Calculated properties

rhombohedral Al2NP (R3m) was studied in PBEsol (remark: without LO-TO splitting), where its top zone-centre optical mode equals 639 1/cm. rhombohedral LiCa3MgB3N6 (R-3m) was studied in PBEsol (remark: without LO-TO splitting), where its top zone-centre optical mode equals 1762 1/cm.